First-principles data

| formula | space group | case | functional | remark | result |
|---|---|---|---|---|---|
| HfSiO4 | I41/amd, tetragonal | H_i-B_Si complex, net charge 0 e | r²SCAN | such values missed their lab check, which had only other elements | initial-state Hf 4f core-level shift ΔEB with respect to the perfect crystal for the atom at 2.8 Å from the defect centre 0.06 eV; Hf 4f binding energy shift from the defect-free crystal in the initial-state approximation, for one atom 3.2 Å from the defect centre (lower value of 2 site types at this distance) -0.09 eV; initial-state Hf 4f core-level binding energy shift relative to the pristine crystal for an atom 3.2 Å from the defect center (higher value of 2 inequivalent site types at that distance) 0.15 eV; initial-state Hf 4f core-level shift ΔEB with respect to the perfect crystal for the atom at 3.3 Å from the defect centre -0.13 eV |
| free-standing (112) slab of tetragonal (P42/nmc) HfO2 with 8 cation layers | - | indexing cell: 3.6 × 3.6 × 5.2 Å, adsorbate: O (as peroxide), coverage per face: 1 O per 36 Å² cell | r2SCAN+rVV10 | not checked against measurements | abs. IP polar displacement, cations vs. anions, film center 0.050 angstrom; size of the out-of-plane polar shift between the cation and anion sublattices in the middle of the film 0.000 angstrom |